Simulation summary

Compound & Space group & Theory & Remark & net magnetic moment μ [μB per atom] \\
\hline
O6 Pt3 Zn1 & Cmmm, No. 65 & r2SCAN meta-GGA & - & 0.0 \\
copper niobate & P2_1/c, No. 14 & r²SCAN+U+rVV10 & - & 0.0 \\
Ag2 Si1 Te3 & Cc, No. 9 & r2SCAN meta-GGA & - & 0.0 \\
Cd2 Hg1 S3 & Cc, No. 9 & r²SCAN+rVV10 & - & 0.0 \\
Ge2Si & Pmma & r2SCAN meta-GGA & - & 0.0 \\
Mg5 N12 Sr1 Zn12 & P-31m, No. 162 & r²SCANh & - & 0.0 \\
Y2ZrRu2Ag2 & I4/mmm & r2SCAN meta-GGA & - & 0.0 \\
Eu1 O19 Ta7 & P-6c2, No. 188 & r2SCAN meta-GGA & the magnetic order is undecided & 0.2 \\
Cu1 Rb1 Te1 & P4/nmm, No. 129 & r²SCAN+rVV10 & - & 0.0 \\
BiCuSI2 & P3m1 & r²SCAN+rVV10 & - & 0.0 \\
Ni6 Ta1 Te2 & I4mm, No. 107 & r2SCAN meta-GGA & - & 0.0 \\
Ga3 Ge1 Ni3 & R-3m, No. 166 & r2SCAN meta-GGA & - & 0.0 \\